Crystal  Space group  Theory  Result
Ba8Sb4OF2  I4/mmm, tetragonal  r²SCAN+rVV10  EFG tensor eigenvalue Vzz for O 5.84 ×10²¹ V/m²; oxygen electric field gradient (EFG) asymmetry parameter 0.00; size of the O NMR quadrupolar coupling CQ 3.61 MHz; highest-frequency O NQR line 1.08 MHz; EFG tensor eigenvalue Vzz for F -2.16 ×10²¹ V/m²; fluorine electric field gradient (EFG) asymmetry parameter 0.00
SnSr2Te2S2  P21/m, monoclinic  r²SCAN+rVV10  EFG tensor eigenvalue Vzz for Sn 5.28 ×10²¹ V/m²; tin electric field gradient (EFG) asymmetry parameter 0.36; EFG tensor eigenvalue Vzz for S 10.7 ×10²¹ V/m²; sulfur electric field gradient (EFG) asymmetry parameter 0.18; size of the S NMR quadrupolar coupling CQ 18.0 MHz; highest-frequency S NQR line 9.02 MHz
UAgLiCl6  P-31c, trigonal  r²SCAN+U  EFG tensor eigenvalue Vzz for Cl -5.12 ×10²¹ V/m²; chlorine electric field gradient (EFG) asymmetry parameter 0.99; size of the Cl NMR quadrupolar coupling CQ 10.1 MHz; highest-frequency Cl NQR line 5.82 MHz
YC2  C2/m  DFT-r2SCAN  EFG tensor eigenvalue Vzz for Y 3.83 ×10²¹ V/m²; yttrium electric field gradient (EFG) asymmetry parameter 0.01
PtNi2Fe5  I4/mmm, tetragonal  DFT-r2SCAN  EFG tensor eigenvalue Vzz for Ni -0.76 ×10²¹ V/m²; nickel electric field gradient (EFG) asymmetry parameter 0.00; size of the Ni NMR quadrupolar coupling CQ 2.96 MHz; highest-frequency Ni NQR line 1.48 MHz
Zr6CN  P-31c  DFT-r2SCAN  EFG tensor eigenvalue Vzz for N -0.06 ×10²¹ V/m²; nitrogen electric field gradient (EFG) asymmetry parameter 0.00; size of the N NMR quadrupolar coupling CQ 0.030 MHz; highest-frequency N NQR line 0.023 MHz
Cr2Ag5Cl12  C2/m, monoclinic  r²SCAN+U  EFG tensor eigenvalue Vzz for Cr -3.53 ×10²¹ V/m²; chromium electric field gradient (EFG) asymmetry parameter 0.20; size of the Cr NMR quadrupolar coupling CQ 12.8 MHz; highest-frequency Cr NQR line 6.44 MHz
SnMgRb2S4  I-4, tetragonal  r²SCAN+rVV10  EFG tensor eigenvalue Vzz for Mg 1.93 ×10²¹ V/m²; magnesium electric field gradient (EFG) asymmetry parameter 0.00; size of the Mg NMR quadrupolar coupling CQ 9.27 MHz; highest-frequency Mg NQR line 2.78 MHz; EFG tensor eigenvalue Vzz for Sn 5.87 ×10²¹ V/m²; tin electric field gradient (EFG) asymmetry parameter 0.00